Within DFT (r2SCAN), the (10-13) surface of SrCa2(CO3)3 (P31c) (remark: perhaps lowered by a distortion) is found to have a surface energy of 0.81 J/m2.